| formula | space group | method | result |
|---|---|---|---|
| rhombohedral S1 Te1 Zr1 | R3m, No. 160 | r2SCAN+rVV10 | interband onset 0.50 eV; sunlight absorbed by an opaque piece 60 %; daylight through a 10 nm film 49 %; width of hyperbolic range 0.00 eV; mean interband ε2 from 800 to 2500 nm 9.4 |
| tetragonal Cu1 Ge1 Mn2 S4 | I-42m, No. 121 | r2SCAN | interband onset 0.46 eV; sunlight absorbed by an opaque piece 70 %; daylight through a 10 nm film 63 %; width of hyperbolic range 0.00 eV; mean interband ε2 from 800 to 2500 nm 5.1 |
| CuPdO2 | Pmmm | r2SCAN+U | interband onset 0.87 eV; sunlight absorbed by an opaque piece 69 %; daylight through a 10 nm film 49 %; width of hyperbolic range 0.00 eV; mean interband ε2 from 800 to 2500 nm 2.5 |
| tetragonal Ag6 Cr1 O8 Si1 | I41/amd, No. 141 | r2SCAN | interband onset 1.57 eV; sunlight absorbed by an opaque piece 77 %; daylight through a 10 nm film 65 %; width of hyperbolic range 0.00 eV; mean interband ε2 from 800 to 2500 nm 0.33 |
| orthorhombic S1 Se3 Sn1 Zr1 | Pmn21, No. 31 | r2SCAN+rVV10 | interband onset 0.60 eV; sunlight absorbed by an opaque piece 69 %; daylight through a 10 nm film 51 %; width of hyperbolic range 0.00 eV; mean interband ε2 from 800 to 2500 nm 3.2 |
| VMnIrAl | F-43m | r2SCAN | interband onset 0.84 eV; sunlight absorbed by an opaque piece 40 %; daylight through a 10 nm film 7 %; mean interband ε2 from 800 to 2500 nm 7.9 |
| monoclinic Hf1 Na2 Sn1 Te4 | P2/m, No. 10 | r2SCAN+rVV10 | interband onset 0.97 eV; sunlight absorbed by an opaque piece 63 %; daylight through a 10 nm film 54 %; width of hyperbolic range 0.00 eV; mean interband ε2 from 800 to 2500 nm 4.4 |
| tetragonal N2 Sr1 | I4/mmm, No. 139 | r2SCAN | interband onset 0.69 eV; plasmonic quality −ε1/ε2 at 633 nm 0.83; sunlight absorbed by an opaque piece 52 %; daylight through a 10 nm film 52 %; width of hyperbolic range 0.49 eV; mean interband ε2 from 800 to 2500 nm 10 |
| monoclinic Br2 Cl4 Co1 K2 | C2/m, No. 12 | r2SCAN+U+rVV10 | interband onset 0.40 eV; sunlight absorbed by an opaque piece 78 %; daylight through a 10 nm film 89 %; width of hyperbolic range 0.00 eV; mean interband ε2 from 800 to 2500 nm 6.8 |
| cubic NiP2 | Pa-3, No. 205 | r2SCAN | interband onset 0.51 eV; sunlight absorbed by an opaque piece 45 %; daylight through a 10 nm film 12 %; mean interband ε2 from 800 to 2500 nm 10 |
| monoclinic Mg2 Ra3 Sb4 | C2/m, No. 12 | r2SCAN+rVV10 | interband onset 1.05 eV; sunlight absorbed by an opaque piece 67 %; daylight through a 10 nm film 44 %; width of hyperbolic range 0.00 eV; mean interband ε2 from 800 to 2500 nm 1.1 |
| trigonal Mo2 S4 Te2 W1 | P3m1, No. 156 | r2SCAN+rVV10 | interband onset 0.99 eV; sunlight absorbed by an opaque piece 61 %; daylight through a 10 nm film 36 %; width of hyperbolic range 0.00 eV; mean interband ε2 from 800 to 2500 nm 2.5 |
| orthorhombic Ba11 Sb10 | Immm, No. 71 | r2SCAN+rVV10 | interband onset 0.69 eV; sunlight absorbed by an opaque piece 62 %; daylight through a 10 nm film 34 %; width of hyperbolic range 0.00 eV; mean interband ε2 from 800 to 2500 nm 3.9 |
| trigonal Li2 P2 Zr1 | P-3m1, No. 164 | r2SCAN | interband onset 0.76 eV; sunlight absorbed by an opaque piece 58 %; daylight through a 10 nm film 35 %; width of hyperbolic range 0.00 eV; mean interband ε2 from 800 to 2500 nm 8.1 |
| tetragonal Al1 Ge1 Na1 | P4/nmm, No. 129 | r2SCAN | interband onset 0.43 eV; sunlight absorbed by an opaque piece 61 %; daylight through a 10 nm film 34 %; width of hyperbolic range 0.07 eV; mean interband ε2 from 800 to 2500 nm 1.8 |
| tetragonal Pb1 Se2 | I4/mcm, No. 140 | r2SCAN+rVV10 | interband onset 0.45 eV; sunlight absorbed by an opaque piece 61 %; daylight through a 10 nm film 36 %; width of hyperbolic range 0.00 eV; mean interband ε2 from 800 to 2500 nm 5.0 |